Formula; Symmetry; Case; Method; Remark; Result; experimental value
Ti3C2Si; P63/mmc; Pd substituting for Si, 1 in 8; HSE; -; D(E) averaged from about 0.4 eV below to about 0.4 eV above E_F 0.260 states/eV per atom; -
SrPt2InSb; P21/m; (010) surface, 9.0 Å film; TM; doubtful: it includes the strain energy of another functional's geometry; surface formation energy 0.99 J/m2; -
monoclinic AgSr2; C2/m; -; HSE; -; computed VBM–CBM gap 0.00 eV; -
rhombohedral Rh2V3Ta3; R32; (10-10) facet, 4.0 Å thick layer; r²SCAN; -; D(E) averaged from about 0.2 eV below to about 0.2 eV above E_F 1.004 states/eV per atom; -
orthorhombic CsO4I; Pnma; (0 0 1) facet, 21.6 Å thick layer; SCAN+rVV10; -; ionization energy 7.71 eV; -
USi2; I41/amd; (100) surface, 7.7 Å film; optB86b-vdW; doubtful: it includes the strain energy of another functional's geometry; surface formation energy 2.02 J/m2; -
tetragonal Co5Nb4Sb5; I-4; neutral antimony-on-cobalt antisite (Sb_Co) (8-fold site), 28-atom supercell, elemental reference states; r²SCAN; -; ΔE_f 6.57 eV; -
monoclinic In3P2As; C2; (1 0 0) facet, 6.3 Å thick layer; PBEsol+D3; doubtful: it includes the strain energy of another functional's geometry; surface formation energy 0.86 J/m2; -
tetragonal ZnHg2CdS4; I-42m; -; SevenNet-0 (machine-learned potential); -; volume per atom 25.1 Å^3/atom; -
tetragonal Pd9MnSc2; P4/mmm; hafnium-for-scandium substitution (Hf_Sc), 1 of 4 replaced; WC; doubtful: it includes the strain energy of another functional's geometry; substitution energy -0.20 eV; -
HfAs; Cmcm; (110) surface, 10.0 Å film; MS0; doubtful: it includes the strain energy of another functional's geometry; surface formation energy 1.68 J/m2; -
trigonal AlGa7N5As3; P3m1; indium-for-gallium substitution (In_Ga) (next to 1 N), 1 of 14 replaced; r²SCAN; -; "a 7.017 angstrom; cell length c 5.750 angstrom; average distance from the impurity site to its closest neighbour 2.112 angstrom; atomic volume change ΔΩ/Ω_0 1.833 %"; -
tetragonal GaPdLaN; P4/nmm; neutral nitrogen monovacancy (V_N), 32-site supercell; r²SCAN; -; maximum atomic displacement in the host lattice 0.211 angstrom; -
tetragonal Rh4LaGe2; P4_2/mnm; (1 0 0) facet, 11.6 Å thick layer; BEEF-vdW; -; E_vac − E_F 4.59 eV; -
orthorhombic Ga2InP2Sb; Imm2; -; GGA-PBEsol; -; incompressibility 65 GPa; -
monoclinic HgTi2Br4; C2/m; neutral mercury-on-titanium antisite (Hg_Ti), 28-atom supercell, elemental reference states; r²SCAN; doubtful: it includes the strain energy of another functional's geometry; ΔE_f 3.63 eV; -
CoPt5; P-62m; -; GGA-PBEsol; without LO-TO splitting; highest phonon wavenumber at q = 0 (without LO–TO splitting) 192 cm⁻¹; -
rhombohedral zinc telluride; R-3m; -; PBEsol+D3(BJ); -; m_h* (harmonic average over directions) 0.371 m_e; ZnTe (phase not stated): hole mass 0.6 m_e (300 K, zincblende and wurtzite not distinguished)
monoclinic Y2Sc2GeBiTe2; P2/m; -; HSE; -; "speed of sound (shear waves, polycrystal) 2.547 km/s; θ_D^el 280.2 K"; -
orthorhombic ordered Hf0.5Ti1.5Pt3; Amm2; -; optPBE-vdW; doubtful: it includes the strain energy of another functional's geometry; ΔH_mix relative to Hf2Pt3 (I4/mmm) and Ti2Pt3 (I4/mmm) 8.037 meV per atom; -
trigonal In6PAs4Sb; P3m1; -; HSE; -; computed E_gap (HOMO-LUMO) 0.129 eV; -
monoclinic SnSi6Ge7; Cm; bismuth-for-germanium substitution (Bi_Ge) (site 7 of 7), 1 of 21 replaced; HSE; -; "computed largest E_g near the Fermi energy 0.727 eV; computed E_gap (HOMO-LUMO) 0.000 eV"; -
monoclinic NiCuO2; C2/m; (1 0 0) facet, 7.2 Å thick layer; r²SCAN; doubtful; net magnetization 0.25 μB/atom; -
hexagonal InRhY; P-62m; (10-10) facet, 19.2 Å thick layer; r²SCAN; -; "mean nearest-neighbour (NN) spacing 2.813 angstrom; geometric slab thickness excluding atomic radii 17.71 angstrom; minimum interatomic distance 2.722 angstrom"; -
trigonal NiPdK2H6; P-3m1; -; r²SCAN; -; "a 5.607 angstrom; cell length c 4.981 angstrom"; -
tetragonal IrNbSr; P4/nmm; (1 0 0) facet, 4.5 Å thick layer; GGA-PBEsol; -; D(E) averaged from about 0.2 eV below to about 0.2 eV above E_F 1.511 states/eV per atom; -
monoclinic Sn3ZrSe8; P2/m; atomically thin sheet, layer count 2; rVV10; -; conduction band minimum below the vacuum level 5.98 eV; -
Ni3Ti-type Pt3Ti; -; (0001) facet, 11.2 Å thick layer; MEAM (force field); -; surface formation energy 2.21 J/m2; -
triclinic Zn2HgMgTe2Se2; P1; -; r²SCAN; -; electron band mass 0.12 m_e; -
monoclinic ordered Sn0.375Si0.625; Pm; neutral silicon monovacancy (V_Si) (site 2 of 5), 32-site supercell; rMS-RPBEl; -; computed E_gap (HOMO-LUMO) 0.000 eV; -
orthorhombic Al8CuPt2Ir; C222; neutral copper-on-platinum antisite (Cu_Pt) (next to 8 Al and 2 Ir), 36-site supercell; GGA-PBEsol; -; D(E) averaged from about 0.4 eV below to about 0.4 eV above E_F 0.413 states/eV per atom; -
hexagonal tantalum monoarsenide; P6_3/mmc; (10-10) facet, 8.7 Å thick layer; PET-OMat-S (machine-learned potential); -; surface formation energy 1.30 J/m2; -